| formula | system | theory | remark | passivation reaction energy (negative if exothermic) exchanging atoms with H2 molecules and Cl2 molecules (Fermi level at mid-gap of Si) [eV] | passivation reaction energy (negative if exothermic) from HCl (Fermi level at mid-gap of Si) [eV] |
|---|---|---|---|---|---|
| regular Si-Si bond with added H and Cl near the interface of SiO2 on Si(001) (model 2) | located in Si, interface 1 at a distance of 1.9 Å | HISS | one site in one model; not checked against measurements | -1.23 | -0.21 |